Simulation summary

The Os$_\text{In}$ defect in cubic indium(III) oxide (charge +1, spin 1, on the In site with 6 O at a mean 2.18 Å, about Ci symmetry, nucleus: Os with 6 O at 1.99 to 2.05 Å, part of the defect and with the most spin) was studied in PBEsol on HSE06 geometries (remark: transition-metal guests' couplings missed their lab check; the orbital term is left out, and may be large; the isotropic part lacks core polarization), where its Os-189 anisotropic HFCC b (A∥ = a + 2b) equals 29.1 MHz. Within PBEsol on HSE06 geometries, the Os$_\text{Zr}$ defect in monoclinic zirconium dioxide (charge +1, spin 3/2, about C1 symmetry, nucleus: Os with 6 O at 1.90 to 2.04 Å, part of the defect and with the most spin) (remark: transition-metal guests' couplings missed their lab check; the orbital term is left out, and may be large; the isotropic part lacks core polarization) is found to have an Os-189 anisotropic HFCC b (A∥ = a + 2b) of 5.95 MHz.